Formula; Symmetry; Method; Arithmetic mean of the Voigt and Reuss shear moduli [GPa]; Hill-averaged Young's modulus [GPa]; C11 [GPa]; C12 [GPa]; C13 [GPa]; C33 [GPa]
Pd₅Pt; #123; MACE-MPA-0 (machine-learned potential); 51.98; 140.7; 258.5; 86.87; 140.9; 191.7